## 4H-SiC (space group P6₃mc, hexagonal), As(Si)-V(C), 4H polytype, charge +2, spin 1/2, on the hexagonal site of C and the hexagonal site of Si, about C3v symmetry, nucleus: C with 3 Si at 1.89 to 1.90 Å and 1 As at 1.95 Å, 1.95 Å from the atom with the most spin, mean of 3 alike
DD-PBE0 on HSE06 geometries results
isotropic HFCC for ¹³C: 14.1 MHz
dipolar ¹³C hyperfine coupling constant T (A∥ = a_iso + 2T): 5.14 MHz
Voronoi spin population of the atom: 0.048 electrons